First-principles data

NiP (Cmcm) | GGA-PBEsol | crystal density 6.305 g/cm³ | mean NN distance 2.265 angstrom | a-axis lattice constant 3.180 angstrom | unit cell dimension b 9.364 angstrom | c lattice constant 3.173 angstrom | average of the 2 shortest interatomic distances from the P site 2.282 angstrom
GeSe, 2D slab, -1.5% in-plane biaxial strain | r²SCAN | conduction band minimum below the vacuum level 3.31 eV
Sn3N4 (P31c, no. 159), -2.4% strain applied along the [1-100] axis | SevenNet-l3i5 (machine-learned potential) | E(ε) − E(0) 3.539 meV atom⁻¹ | applied uniaxial stress (σ > 0 for tension) -2.631 GPa
HfTi3O8 (P2/c), P2/c order with 50% unlike pairs | GGA-PBEsol | relative energy vs. C222 ordering 1.571 meV atom⁻¹
SnHfO3, 2D slab | WC | conduction band minimum below the vacuum level 2.01 eV
YSc2AlN4 (I-4m2) | PET-OMat-S (machine-learned potential) (remark: without LO-TO splitting) | maximum zone-center phonon frequency (no LO-TO splitting) 615 1/cm
ZrSiC2 (R3m, no. 160), +1.5% strain applied along the [0001] axis | GGA-PBEsol | computed minimum direct band gap 0.929 eV
Sr2HfNbO6 (P4/mmm, no. 123) | GGA-PBE | density of states N(E) averaged over approximately E_F ± 0.2 eV 0.261 states/eV per atom